We ran detailed balance with unit sticking on optB88-vdW//rev-vdW-DF2 on Al(iPr-amd)(CH3)2 adsorbed on Al/Cu-terminated θ-CuAl2(101) (iPr-amd: N,N'-diisopropylacetamidinate) (remark: the same calculation in rev-vdW-DF2 missed its lab check on binding energies) and found that its log10 of the desorption rate constant in s⁻¹ at 200 °C is 8.7, its log10 of the desorption rate constant in s⁻¹ at 300 °C is 10.7 and its log10 of the desorption rate constant in s⁻¹ at 400 °C is 12.0.

When cyclo-C(CH2CH3)CH2CH2CH2CH adsorbed on the Al/Ru-terminated RuAl(110) surface is calculated with detailed balance with unit sticking on r2SCAN+rVV10//rev-vdW-DF2 (remark: the same calculation in rev-vdW-DF2 missed its lab check on binding energies; the slab's lower magnetic state isn't used), the log10 of the desorption rate constant in s⁻¹ at 200 °C is 1.2, the log10 of the desorption rate constant in s⁻¹ at 300 °C is 4.2 and the log10 of the desorption rate constant in s⁻¹ at 400 °C is 6.3.